{"formula": "amorphous InGaZnO4 quenched at 270 K/ps", "case": "Zn atom (bonded to 4 O; 3.74 Å from the defect) at an O vacancy (charge +2; the missing O was bonded to 1 In and 2 Zn; nearest metals Zn at 1.9 Å, Zn at 2.3 Å, In at 2.4 Å, Zn at 3.3 Å and In at 3.3 Å)", "xc": "LAK on r2SCAN geometries", "remark": "such values missed their lab check; a learned potential made the glass", "nuclear quadrupole coupling constant C_Q of ⁶⁷Zn [MHz]": -21.6}